DFT results

* ferroelectric LiNbO3 [R3c], Ag on Nb's site: HSE (remark: less sure for a partly filled d or f shell; a charge may not be stable; the carriers may be the host's own; the host's gap is unsure) trap level E_t − E_v (+5/+4) 0.50 eV, trap depth E_c − E_t (+5/+4) 4.63 eV
* zinc-blende silicon carbide, silicon-site tungsten, total spin moment of 0 μB in the +2 charge state and 1 μB in the +1 charge state: HISS (remark: from an extrapolated curve; such barriers missed their lab check, and real ones can be far lower) classical electron capture barrier at charge +2 from the configuration coordinate diagram 0.98 eV
* hexagonal ZnO (P63mc) with P substituting for 2.78% of the Zn atoms (1.2×10²¹ cm⁻³), neutral dopant array, unrelaxed cell (undoped r2SCAN lattice), site symmetry m, SOC off: TASK on r2SCAN geometries (remark: the same calculation in HSE06 missed its lab check; another form is close in energy, and other methods may prefer it) Burstein–Moss shift ΔE_BM (undoped host, rigid bands, same electron concentration) 1.281 eV, m*_opt (undoped host, rigid bands, same electron concentration) 0.460 mₑ, unscreened intraband plasma energy ħω_p of the dopant-free host with the Fermi level rigidly shifted to the same electron density 1.88 eV
* C_N(inner) in freestanding 1L WSi₂N₄: r2SCAN+rVV10+SOC (remark: a shallow level, mostly set by the cell's size; depends on the cell's size; such values missed their lab check) acceptor ionization energy (0/−1) 0.44 eV, trap depth E_c − E_t (0/−1) 1.79 eV, (0/-1) transition level referenced to vacuum -4.78 eV
* β-silicon nitride [P6₃/m], silicon–germanium complex (Si_{N}–Ge_{Si}), charge +2, spin 1/2, on the N site with 3 Si at a mean 1.74 Å, about Cs symmetry, nucleus: Si with 3 N at 1.72 to 1.75 Å, 2.5 Å from the atom with the most spin, mean of 2 alike: DD-PBE0 on HSE06 geometries (remark: the isotropic part lacks core polarization) ²⁹Si isotropic hyperfine coupling constant -215 MHz, anisotropic ²⁹Si hyperfine constant b (A∥ = a + 2b) -21.2 MHz
* amorphous Ga-Zn-O with Ga:Zn = 1:5, O atom (bonded to 1 Ga and 3 Zn at 1.85 to 2.22 Å), quenched structure 3, no defects: HSE06 on r2SCAN geometries (remark: such values missed their lab check; a learned potential made the glass) C_Q(¹⁷O) 2.80 MHz
* bare monoclinic HfO2(-111), ligand transfer O* + TaF5 → O-TaF4* + F*, which hands F to a top Hf atom (originally bonded to 6 O), 1.31 nm² cell: r2SCAN+rVV10 F-Hf distance of the newly formed bond in the product 1.92 Å, Ta-O distance of the newly formed bond in the product 2.15 Å
* HfCp2Cl2 adsorbed on bare Ru(0001), molecular adsorbate, areal density 0.99 nm⁻²: r2SCAN+rVV10 (remark: this method missed its lab check; partly dissociated, with a bond stretched by over 18%) E_slab+ads − E_slab − E_ads,free -3.63 eV